Computed values

DFT (r2SCAN) gives the (4 1 1) surface of Ca$_{3}$Ni$_{4}$Ge$_{4}$ (Immm) (non-spin-polarized) a work function Φ of 3.41 eV.

DFT (r2SCAN) predicts that BaGe$_{4}$O$_{9}$ (barium tetragermanate) (P321) has an optical dielectric constant calculated with r2SCAN of 3.24.

RPA, on RPBE's structures predicts that the (0 0 1) surface of Pt$_{5}$AgAs (P4/mmm) has a RPA adsorption energy of H of -0.50 eV, a RPA adsorption energy of CO of -1.36 eV and an atomic hydrogen adsorption energy minus CO adsorption energy within the random-phase approximation (RPA) of 0.86 eV.

DFT (r2SCAN) predicts that TlSc$_{15}$Ta$_{16}$O$_{64}$ (C2) has a magnetic moment of 0.00 μB per atom.

r2SCAN+U+rVV10 gives orthorhombic thulium orthochromite a ρ of 8.47 g/cm^3 and a formation energy ΔE$_{cp}$ relative to the most competing phases of -59 meV atom⁻¹.

RPBE predicts that the (1 1 0) surface of Ga$_{4}$As$_{3}$N (P$\bar{4}$3m) has a ΔE_H (RPBE) of -0.42 eV.

r2SCAN+rVV10 gives AgCdInPo3 (C2221) (elements: metals) an E$_{form}$ of the lowest-energy stoichiometric antisite pair of 0.13 eV.

r2SCAN+rVV10 gives the (0 1 0) surface of HfPd$_{5}$ (C2/m) a work function Φ of 4.73 eV.

hybrid DFT (HSE06) gives Hg7Cd8MoSe8S8 (P1) a calculated band gap of 0.00 eV.

DFT (r2SCAN) predicts that coesite (silica) has an optical dielectric constant calculated with r2SCAN of 2.54. In experiments on SiO2 (phase not stated), the electronic permittivity is 2.3 (from n squared).

DFT-PBEsol predicts that the (1 3 0) surface of Zr$_{3}$ZnN (Cmcm) has a surface energy γ of 1.89 J/m^2.

DFT (r2SCAN) predicts that the (1 0 0) surface of MnFe$_{8}$ (I4/mmm) has a surface energy γ of 2.27 J/m^2.

r2SCAN with the RPA's correction predicts that L10 PdHg has an average vacancy-set energy with RPA correction of 0.99 eV.

DD-RSH-CAM gives CaAl$_{2}$O$_{4}$ (monocalcium aluminate) (P2$_{1}$/m) a calculated E$_{g}$^dir − E$_{g}$ (DD-RSH-CAM) of 0.00 eV.

DFT (r2SCAN) predicts that the (011) surface of Ba4SbCl5 (Immm) has a surface energy γ of 0.18 J/m^2.

r2SCAN+rVV10 predicts that Na2ReBr6 (P-31m) has a calculated band gap of 1.85 eV.

DFT (r2SCAN) predicts that Ca$_{2}$Rh$_{2}$Zn (Immm) has a spin polarization of the current (negative for minority spin) of 0.00 %, a smallest principal plasma frequency of 3.01 eV, an ω$_{p}$ (maximum over directions) of 4.78 eV, a bulk resistivity times mean free path, ρ$_{0λ}$ of 17.7 10⁻¹⁶ Ω m², a resistivity–mean free path product along the most favorable axis of 13.7 10⁻¹⁶ Ω m² and a resistivity–mean free path product along the least favorable axis of 28.1 10⁻¹⁶ Ω m².

DFT (r2SCAN) predicts that H$_{i}$ in orthorhombic iron disilicide has a binding energy of an extra hydrogen atom to the host lattice of -0.78 eV, a relaxation volume Ω$_{rel}$ of an interstitial hydrogen atom of 2.3 Å³ and a change in total magnetization of the cell upon insertion of one H atom of 1 Bohr magnetons.

the study of a defect (r2SCAN, against HSE06's band edges) gives Y$_{Ti}$ in BaTi$_{5}$O$_{11}$ (barium pentatitanate) (P2$_{1}$/c) an E$_{form}$ (mid-gap Fermi level, growth conditions favoring the defect) of 1.62 eV.

r2SCAN+rVV10 gives the (2 0 1) surface of Sc$_{4}$SeS$_{3}$ (Cmmm) a surface energy γ of 0.79 J/m^2.

RPBE gives Li$_{3}$Cu$_{8}$ (P$\bar{1}$) (remark: relaxed again to a volume 9% larger than its try's) a ΔE_H (RPBE) of -0.33 eV.

DFT (r2SCAN) gives Bi$_{8}$PdSi$_{7}$O$_{28}$ (P1) (remark: the magnetic order is undecided) a magnetic moment of 0.05 μB per atom.

DFT (r2SCAN) predicts that Rb$_{2}$MgCl$_{4}$ (I4/mmm) has a ρ of 2.77 g/cm^3, a formation energy ΔE$_{cp}$ relative to the most competing phases of -5 meV atom⁻¹ and an atomization energy per atom of 3.45 eV atom⁻¹.

r2SCAN+rVV10 gives NdYTe$_{2}$ (R3m) an elongation of the equilibrium crystal habit of 1.03, a flatness of the Wulff polyhedron of 1, a weighted surface energy of the Wulff shape of 0.79 J/m^2 and an energy of formation for a particle 5 nanometres in size of -1.441 eV atom⁻¹.